Computed values

* C12H8O14Sr2 (P-1): r²SCAN+rVV10 nearest neighbours (H–O) 0.97 Å, nearest neighbours (H–C) 1.08 Å, nearest neighbours (C–O) 1.23 Å, nearest neighbours (C–C) 1.39 Å, nearest neighbours (Sr–O) 2.49 Å
* cubic GaCr5Se8 (F-43m): DFT-r2SCAN nearest neighbours (Ga–Se) 2.46 Å, nearest neighbours (Cr–Se) 2.48 Å
* Zn2Ga2O5 (R3m): DFT-r2SCAN nearest neighbours (Ga–O) 1.83 Å, nearest neighbours (Zn–O) 1.96 Å
* double perovskite Tb2NiMnO6: r²SCAN+U nearest neighbours (Mn–O) 1.90 Å, nearest neighbours (Ni–O) 2.02 Å, nearest neighbours (Tb–O) 2.25 Å
* CuMg(SO4)2 (P21/c): DFT-r2SCAN nearest neighbours (S–O) 1.46 Å, nearest neighbours (Cu–O) 1.91 Å, nearest neighbours (Mg–O) 2.01 Å
* CaCl2-type CaBr2 (Pnnm): r²SCAN+rVV10 nearest neighbours (Ca–Br) 2.88 Å
* CdCl2 (R-3m): r²SCAN+rVV10 nearest neighbours (Cd–Cl) 2.64 Å
* tetragonal HfNi4As2 (P4_2/mnm): DFT-r2SCAN nearest neighbours (Ni–As) 2.32 Å, nearest neighbours (Hf–As) 2.81 Å
* CsCl-type TlI (Pm-3m): r²SCAN+rVV10 nearest neighbours (Tl–I) 3.62 Å
* monoclinic BaLu6Ge7O24 (P2_1/m): DFT-r2SCAN nearest neighbours (Ge–O) 1.73 Å, nearest neighbours (Lu–O) 2.15 Å, nearest neighbours (Ba–O) 2.67 Å
* trigonal Cs3Bi2Br9 (P-3m1): r²SCAN+rVV10 nearest neighbours (Bi–Br) 2.73 Å, nearest neighbours (Cs–Br) 3.93 Å
* monoclinic PuBr3 (C2/m): r²SCAN+rVV10 nearest neighbours (Pu–Br) 2.89 Å
* rhombohedral Gd6BiO12 (R-3): DFT-r2SCAN nearest neighbours (Bi–O) 2.11 Å, nearest neighbours (Gd–O) 2.25 Å
* hexagonal RbZnBe3F9 (P-6c2): DFT-r2SCAN nearest neighbours (Be–F) 1.53 Å, nearest neighbours (Zn–F) 2.02 Å, nearest neighbours (Rb–F) 2.83 Å
* orthorhombic CaInBr3 (Cmcm): r²SCAN+rVV10 nearest neighbours (Ca–Br) 2.86 Å, nearest neighbours (In–Br) 3.19 Å
* hexagonal Gd6NiTe2 (P-62m): r²SCAN+rVV10 nearest neighbours (Gd–Ni) 2.81 Å, nearest neighbours (Gd–Te) 3.23 Å
* hexagonal ZrSe2 (P6_3mc): r²SCAN+rVV10 nearest neighbours (Zr–Se) 2.69 Å
* orthorhombic Na2CdCl4 (Pbam): DFT-r2SCAN nearest neighbours (Cd–Cl) 2.59 Å, nearest neighbours (Na–Cl) 2.82 Å
* tetragonal SrLaCrO4 (I4mm): r²SCAN+U nearest neighbours (Cr–O) 1.94 Å, nearest neighbours (La–O) 2.36 Å, nearest neighbours (Sr–O) 2.43 Å
* cubic MnTiF6 (Fm-3m): r²SCAN+U nearest neighbours (Ti–F) 1.87 Å, nearest neighbours (Mn–F) 2.10 Å
* monoclinic Hg3Se2S (Cc): r²SCAN+rVV10 nearest neighbours (Hg–S) 2.55 Å, nearest neighbours (Hg–Se) 2.65 Å
* monoclinic ZrTeO5 (C2/c): DFT-r2SCAN nearest neighbours (Te–O) 1.86 Å, nearest neighbours (Zr–O) 2.00 Å
* rhombohedral La2CuFeO6 (R-3): r²SCAN+U nearest neighbours (Fe–O) 1.97 Å, nearest neighbours (Cu–O) 1.98 Å, nearest neighbours (La–O) 2.43 Å
* orthorhombic Gd(SO4)F (Pnma): DFT-r2SCAN nearest neighbours (S–O) 1.45 Å, nearest neighbours (Gd–F) 2.23 Å
* AgNiGaF6 (P-31c): r²SCAN+U nearest neighbours (Ga–F) 1.90 Å, nearest neighbours (Ni–F) 2.01 Å, nearest neighbours (Ag–F) 2.46 Å
* monoclinic CaCoN3 (C2/m): DFT-r2SCAN nearest neighbours (N–N) 1.16 Å, nearest neighbours (Co–N) 1.70 Å, nearest neighbours (Ca–N) 2.39 Å
* monoclinic LaNbO4 (P2/c): DFT-r2SCAN nearest neighbours (Nb–O) 1.85 Å, nearest neighbours (La–O) 2.44 Å
* Li4Al3Si3O12Cl (P-43n): DFT-r2SCAN nearest neighbours (Si–O) 1.63 Å, nearest neighbours (Al–O) 1.75 Å, nearest neighbours (Li–O) 2.01 Å, nearest neighbours (Li–Cl) 2.54 Å
* monoclinic Rb6Si2O7 (P2_1/c): DFT-r2SCAN nearest neighbours (Si–O) 1.63 Å, nearest neighbours (Rb–O) 2.79 Å
* orthorhombic RbNaMgP2O7 (Cmc2_1): DFT-r2SCAN nearest neighbours (P–O) 1.50 Å, nearest neighbours (Mg–O) 1.94 Å, nearest neighbours (Na–O) 2.25 Å, nearest neighbours (Rb–O) 2.99 Å
* cubic Ag3PS4 (P-43n): DFT-r2SCAN nearest neighbours (P–S) 2.06 Å, nearest neighbours (Ag–S) 2.62 Å
* Ba2Cu2USe5 (C2/m): r²SCAN+rVV10 nearest neighbours (Cu–Se) 2.42 Å, nearest neighbours (U–Se) 2.81 Å, nearest neighbours (Ba–Se) 3.18 Å